DFT results

crystal & space group & method & remark & net magnetization [μ_B/atom] \\
\hline
trigonal Au2GaAlO4 & P-3m1 & r²SCAN & - & 0.0 \\
rhombohedral KScS2 & R-3m & r²SCAN+rVV10 & - & 0.0 \\
orthorhombic AcTaO4 & Cmc21 & HSE06 & - & 0.0 \\
cubic TiCoIr6 & Fm-3m & r²SCAN & - & 0.0 \\
orthorhombic CrTiSbO6 & Cmm2 & r²SCAN+U & - & 0.0 \\
monoclinic Li2MgSiTe3Se & Cm & r²SCAN+rVV10 & - & 0.0 \\
monoclinic BaPbZr2S6 & P21/m & r²SCAN+rVV10 & - & 0.0 \\
orthorhombic InTa2Se4 & Pmm2 & r²SCAN+rVV10 & - & 0.0 \\
monoclinic LaZn3As3 & C2/m & PBEsol & - & 0.0 \\
triclinic AgAl2F7 & P-1 & r²SCAN & - & 0.0 \\
trigonal SnSbTeSeI & P321 & r²SCAN+rVV10 & - & 0.0 \\
hexagonal InAlO3 & P63/mmc & r²SCAN & - & 0.0 \\
orthorhombic Li2Mg2Nb5Ir5Zn4Ga2 & Imm2 & r²SCAN & - & 0.0 \\
NiAl6TiO12 & R-3 & r²SCANh & the magnetic order is undecided & 0.0 \\
trigonal YAlGeTe & P-3m1 & r²SCAN & - & 0.0 \\
hexagonal Na3As (sodium arsenide) & P63/m & HSE06 & - & 0.0 \\
trigonal Sm3IrIn5 & P321 & r²SCAN & 4f moments left out & 0.0 \\
LaY6MoSi8O28 & P1 & r²SCAN & the magnetic order is undecided & 0.1 \\
triclinic BaLa6O4(PO4)4 & P-1 & HSE06 & - & 0.0 \\
triclinic GdBi31O16Se32 & P1 & r²SCAN+rVV10 & the magnetic order is undecided & 0.1 \\
orthorhombic YbWO4 & Pbcn & r²SCAN & - & 0.0 \\
cubic Mg3Al & Pm-3m & r²SCAN & - & 0.0 \\
hexagonal Ti2TaN3 & P63/mmc & r²SCAN & - & 0.0 \\
orthorhombic Ca2NiPd2 & Immm & r²SCAN & - & 0.0 \\